gas-phase reaction [InMe2I]2 → 2 InMe2I; a collision-limit estimate on ωB97M(2)//PBE0-D3(BJ) (remark: not checked against measurements); log10 of the upper limit to the high-pressure-limit rate constant (s⁻¹) at 200 °C: 6.3; log10 of the upper limit to the high-pressure-limit rate constant (s⁻¹) at 300 °C: 8.6; log10 of the upper limit to the high-pressure-limit rate constant (s⁻¹) at 400 °C: 10.2
amorphous InGaZnO4, O atom (bonded to 2 In and 2 Ga; 2.50 Å from the defect) at interstitial H (charge +1; as a hydroxyl; nearest metals Zn at 2.2 Å, Ga at 2.4 Å, In at 2.7 Å, Ga at 2.8 Å and In at 2.9 Å); r²SCAN (remark: such values missed their lab check; a learned potential made the glass); C_Q(¹⁷O): -3.74 MHz; asymmetry parameter η of the electric field gradient tensor: 0.52
amorphous In-Ga-Zn oxide (In:Ga:Zn = 1:1:2), O atom (neighbours Zn at 1.83 Å (which has 4 O), Zn at 1.91 Å (4 O), Zn at 1.92 Å (4 O)), defect-free, quenched sample 1, 1 eV broadening, energy scale calibrated to ZnO's measured peak; r2SCAN with half a core hole (remark: such values missed their lab check; a learned potential made the glass); O K-edge XAS peak position (5th of 5 peaks): 546.8 eV
antipolar orthorhombic (Pbca) ZrO2 with Ge on 9.38% of the cation sites, stress-free, one quasi-random Zr29Ge3O64 cell; r2SCAN+rVV10; volume per cation site: 33.20 Å^3
NH2-terminated α-cristobalite SiO2(101) (4.9 NH2/nm²), band of the rock of CH3 bonded to Si (the highest in wavenumber of 3 such; 3 modes per cell) at the reacting site after the step N-H* + SiMe3(NMe2) → N-SiMe3* + HNMe2, in-plane cell area of 1.6 nm²; r2SCAN+rVV10 (remark: such values missed their lab check in r2SCAN+rVV10; one of several forms of this termination; the product may have lower forms); harmonic wave number of the lowest-energy mode in the band: 848 cm^-1; ω_harm (highest mode of the band): 882 cm^-1
a bilayer of H-MoSTe (Te-Mo-S from the bottom) on MoSe2 midway between AbA BaB and AbA CbC stacking, sites lettered from the bottom, anions in capitals, strained to a common lattice; r2SCAN+rVV10 (remark: not checked against measurements); E − E(AbA BaB): 28.10 meV per unit cell; vertical separation between the closest atomic planes of neighboring layers: 3.602 Å; out-of-plane potential difference (top minus bottom, in vacuum): -1398.5 mV
monoclinic ZrO2 (P21/c) alloyed with Al and Ta at 3.12% and 3.12% of the metal sites, respectively, no applied stress, one SQS realization with cell contents Zr30AlTaO64; r2SCAN+rVV10 (remark: not checked against measurements); energy relative to the polar o-phase (Pca2_1): -36.6 meV per formula unit
Au (Fm-3m), free-standing 0.87 nm diameter [100] nanowire, 14 atoms per repeat, 300 K, current along the wire; PBEsol on rescaled r2SCAN geometries (remark: not checked against measurements; partly reconstructed from the ideal cut); G_ball (ΔE_F = -0.2 eV): 7.00 G₀; G_ball (ΔE_F = -0.1 eV): 7.88 G₀; G_ball (ΔE_F = +0.1 eV): 7.39 G₀; G_ball (ΔE_F = +0.2 eV): 3.35 G₀
Ge-alloyed polar Pca2₁ ZrO2 with Ge on 3.12% of cation sites, no applied stress, one SQS realization with cell contents Zr31GeO64; HSE (remark: not checked against measurements); calculated band gap (counting any defect levels): 5.5 eV
cyclo[C(CHC)CCCHCHCH]* on Ru(0001); RPBE//rev-vdW-DF2 (remark: the same calculation in rev-vdW-DF2 missed its lab check); reaction energy of formation from gaseous CH4 and gaseous H2: 10.15 eV
monoclinic ZrO2, Ta incorporated on the Zr sublattice (Ta(Zr)), charge +1, atom: O with 1 Ta at 1.94 Å and 2 Zr at 2.15 to 2.23 Å, 1.9 Å from the defect; HSE06 ΔSCF on r2SCAN geometries (remark: such values missed their lab check); O 1s core-level shift relative to the same site in the perfect crystal: 0.66 eV; O 1s binding energy minus its site-averaged value in the defect-free lattice: 0.41 eV
lone sodium adatom on suspended monolayer 1H-MoS2 with a molybdenum monovacancy; RPBE on r2SCAN+rVV10 geometries (remark: the same calculation in r2SCAN+rVV10 missed its lab check); E_b at the lowest-energy site, relative to the free atom (positive = bound): 2.57 eV; transition-state energy for penetration relative to the free atom: -1.50 eV; lowest-energy-site energy with respect to an adatom on the pristine monolayer: -1.70 eV; energy at the through-sheet saddle point with respect to an adatom on the defect-free sheet: -0.63 eV
gaseous BaH2⁻, doublet, anion of: barium dihydride; ωB97X-D3(BJ); harmonic vibrational frequency of mode 1 of 3 (ascending order): 366 cm^-1; harmonic vibrational frequency of mode 2 of 3 (ascending order): 917 cm^-1; harmonic vibrational frequency of mode 3 of 3 (ascending order): 975 cm^-1
normal Si–Si bond close to the interface between a nitrided SiO2 film and a (001)-oriented Si substrate, 1.2 Å into the Si from interface 1, total charge 0, reaction: Si-Si + H2O → Si-OH + H-Si; HISS (remark: one path at one site in one model; not checked against measurements); initial-state energy on the reaction path, measured from the bare neutral site and isolated H2O: -0.23 eV; apparent activation energy relative to the separated neutral site and gas-phase H2O: 2.10 eV; energy of the reaction-path end point relative to the neutral site and H2O at infinite separation: 0.43 eV
SnO2(110) (rutile, fluorinated, F coverage 9.3 nm⁻²), reaction SnH3* + F* → Sn vacancy + SnH3F(g) at a top Sn atom (originally bonded to 5 O and 1 F), surface area of 1.29 nm² per cell; r2SCAN+rVV10 (remark: not checked against measurements; a state may be metastable; sensitive to the slab's thickness); etch product desorption energy: 1.73 eV
the reaction CH3CHCH* → CH2CHCH* + H* on Si-terminated C54-TiSi2(111); r2SCAN+rVV10//rev-vdW-DF2 (remark: not checked against measurements); reaction energy for separately adsorbed reactants and products: 0.15 eV
adsorbate-free Si(001)-(2x1), band of the wag of SiH2 bonded to Ge and Si (one mode per cell) at the reacting site after the step Si2H6(g) → Si2H5* + H* (at neighbouring atoms of two dimers in one row (bare Si and bare Ge)), in-plane cell area of 2.4 nm²; r2SCAN+rVV10 (remark: not checked against measurements; this method's intensities are noisy on Si and Ge, and weak ones by twofold or more; the product may have lower forms); surface-normal component of the infrared intensity per cell: 22 km/mol
cubic diamond (C), Li on a lattice site (Li(C)), global-minimum configuration found for each charge state; HSE (remark: the spin is unsure); charge-state transition level (-/0) referenced to the VBM: 2.36 eV; d(E_T − E_V)/dp, 0/-1 level: -1 meV/GPa; pressure coefficient of the (0/-1) transition level relative to the conduction band, as depth below the CBM: 7 meV/GPa
Mo (Im-3m, No. 229), freestanding [100]-oriented nanowire, 1.01 nm in diameter,, 16 atoms per period; PBEsol on rescaled r2SCAN geometries (remark: not checked against measurements); energy ΔE above the bulk crystalline phase (T = 0 K): 1.273 eV per atom; energy relative to bulk, normalised to the nominal surface area (T = 0 K): 3.32 J/m^2
clean InN(10-10), reaction H2O(g) → OH* + H* (dissociative adsorption; OH goes to the In atom and H to the N atom) at two bonded surface atoms (bare In and bare N), 1.61 nm² cell; r2SCAN+rVV10 (remark: this method missed its lab check on barriers; no saddle was found; the barrier from the intact adsorbed state is unknown); E_a from the start of the path: 0.00 eV
a-InGaZnO (In:Ga:Zn = 2:1:1), Zn atom (bonded to 4 O; to 5 O without the defect; 3.99 Å from the defect) at an O vacancy (charge 0; the missing O was bonded to 2 In, 1 Ga and 1 Zn; nearest metals Zn at 1.4 Å, In at 2.3 Å, In at 2.4 Å, Ga at 2.4 Å and Zn at 3.5 Å); HSE06 on r2SCAN geometries (remark: such values missed their lab check; a learned potential made the glass; it may ionize in a larger cell; the sign means little, as η is near 1); ⁶⁷Zn NMR quadrupolar coupling parameter C_Q: -25.2 MHz
CuAu-I ordered InGaAs2 (P-4m2), Si on In's site next to a vacancy of Ga, an ordered alloy, in its lowest form at each charge; HSEsol (remark: not checked against measurements); relaxation volume of the defect with charge -2, electron chemical potential at the VBM: -30.8 Å^3; defect relaxation volume in charge state -2 at E_F = E_CBM: -61.4 Å^3; strain derivative of the defect formation energy, dE_f/dε, for biaxial tension in the (001) plane, q = -2, E_F at the VBM: 173 meV/%; minimum strain derivative of the defect formation energy over orientations, uniaxial tension along [100] of the tetragonal cell, charge state -2, Fermi level at the VBM: 84 meV/%; strain coefficient of the formation energy (tension positive) for uniaxial loading along [100] of the tetragonal cell with free lateral relaxation, most positive over orientations, charge -2, Fermi level at E_V: 86 meV/%
TiN(111) terminated by a full O overlayer where the next N plane would sit, with one H per three O, reaction O-H* + HfCl4 → O-HfCl3* + HCl, A = 0.93 nm² per cell; rev-vdW-DF2//r2SCAN+rVV10 (remark: r2SCAN+rVV10 missed its lab check on barriers; a higher saddle may lie on the way; other bonds change too); E_TS relative to the separated reactants: -0.89 eV
unsupported MgO(100) film (NaCl structure, Fm-3m, 5 cation layers), pristine surface; r2SCAN+rVV10 (remark: not checked against measurements); surface energy (mean of both faces): 1.3 J/m^2; energy relative to the bulk rock salt (Fm-3m) phase: 280.5 meV per cation; absolute vacuum-level difference between the two surfaces: 0.00 eV